DFT results

transition-state theory on r2SCAN-D4//PBE0-D3(BJ) gives the gas-phase reaction VH4 + NH3 → VH3(NH2) + H2 (remark: not checked against measurements; the reactants first form a complex; the barrier from the reactants' complex may be much higher; at the collision or kT/h limit) a log10 of the rate per molecule in s⁻¹ under 100 Pa of the co-reactant (300 °C) of 7.0 and a log10 of the rate per molecule in s⁻¹ under 100 Pa of the co-reactant (400 °C) of 6.9.